{"formula": "Al₄RhSrSi₂", "sg": "P4/mmm, #123", "case": "Ag_Rh, 25% Ag substitution", "xc": "r2SCAN meta-GGA", "a-axis length [Å]": 4.246, "c-axis length [Å]": 8.251, "mean dopant–neighbour distance over the 8 closest atoms [Å]": 2.620, "volumetric strain based on volume per atom [%]": 1.295}
{"formula": "SrPtCuZn", "sg": "R3m", "case": "neutral Sr interstitial, 32-atom cell, from the pure elements", "xc": "r2SCAN+SOC", "remark": "doubtful: it includes the strain energy of another functional's geometry", "formation energy E_f [eV]": 1.95}
{"formula": "Al₂RhRu₂Nb(1 1 0) surface", "sg": "P4mm, #99", "case": "6.5 Å thick film", "xc": "MACE-MPA-0 (machine-learned potential)", "specific surface energy [J/m2]": 2.02}
{"formula": "La5Zn2Sn", "sg": "I4/mcm", "case": "neutral Sn-on-Zn antisite, 32-atom cell, from the pure elements", "xc": "HSE06 hybrid DFT", "remark": "doubtful: it includes the strain energy of another functional's geometry", "formation energy E_f [eV]": -1.54}
{"formula": "Ni₇Sc", "sg": "P-6m2, #187", "case": "Pd_Ni (site 3 of 3), on 1 of 21 sublattice sites", "xc": "GGA-PBEsol", "DOS within ~0.4 eV of EF [states/eV per atom]": 1.329, "spin polarisation in the vicinity of the Fermi level [%]": -39.50, "total spin magnetic moment of the cell [μ_B]": 7.027, "largest local magnetic moment (spin contribution) [μ_B]": 0.468}
{"formula": "ordered Ga₀.₈₇₅Al₀.₁₂₅As₀.₈₇₅Sb₀.₁₂₅", "sg": "R3m, #160", "case": "Al_As× (site 3 of 7), 48-atom simulation cell, with respect to the elemental phases", "xc": "PET-OMat-S+D3(BJ) (machine-learned potential)", "formation energy E_f [eV]": 3.21}
{"formula": "La2P2SeS", "sg": "Pnma", "xc": "PET-OMAD-S+D3(BJ) (machine-learned potential)", "volume [Å³/atom]": 22.6}
{"formula": "SrBaSi(1 0 0) surface", "sg": "Pnma, #62", "case": "4.2 Å thick film", "xc": "HSE06 hybrid DFT", "calculated minimum direct energy gap [eV]": 0.542}
{"formula": "CuNb₂CS₂", "sg": "P3m1, #156", "xc": "r2SCAN meta-GGA", "DOS within ~0.2 eV of EF [states/eV per atom]": 0.247}
{"formula": "Al₈Ag₄Y", "sg": "C2/m, #12", "case": "V_Al× (12-fold site), 26-atom simulation cell, with respect to the elemental phases", "xc": "GGA-PBEsol", "formation energy E_f [eV]": 0.16}
{"formula": "GaOs₂Co₂", "sg": "Cm, #8", "xc": "GGA-PBEsol", "DOS within ~0.4 eV of EF [states/eV per atom]": 1.114, "mixing enthalpy with respect to I4/m Os₄Ga and I4/m Co₄Ga [meV per atom]": -11.14}
{"formula": "AlZnPd₄Zr₂", "sg": "P-3m1, #164", "case": "Co_Pd (next to 4 Pd, 3 Zn and 4 Zr), on 1 of 16 sublattice sites", "xc": "MACE-MPA-0 (machine-learned potential)", "substitution energy E_sub [eV]": 0.94}